{"formula": "PrN2", "sg": "C2/c, no. 15", "xc": "r²SCAN", "shear modulus [GPa]": 48, "Young's modulus [GPa]": 124}
{"formula": "RuAl2", "sg": "I4/mmm, no. 139", "xc": "r²SCAN", "density [g/cm³]": 6.26, "energy above competing phases [meV/atom]": 20, "cohesive energy [eV/atom]": 5.24, "experiment": "RuAl2 (Fddd): density 6.206 g/cm³ (X-ray)"}